{"formula": "p(2×1)-O/Mo(110) (0.5 ML, threefold hollow)", "case": "surface Mo atom (bonded to 2 O and 10 Mo, and to O of the adsorbate; 1.1 Å below the adsorbate-free surface's top heavy atom) beside reacted N2O (split into N2 (on Mo) and O (on Mo)), adsorption density 0.89 nm⁻²", "xc": "r2SCAN ΔSCF on r2SCAN+rVV10 geometries", "remark": "other products may be lower", "binding energy of the Mo 3d5/2 photoemission line (zero at the Fermi level, calibrated using one measured line) [eV]": 228.64, "molybdenum 3d5/2 core-electron binding energy shift (ΔCEBE) from the same level in the substrate [eV]": 0.74, "Mo 3d5/2 BE shift from the substrate line (initial-state part only) [eV]": 0.83, "screening component of the substrate-referenced molybdenum 3d5/2 binding-energy shift [eV]": -0.09}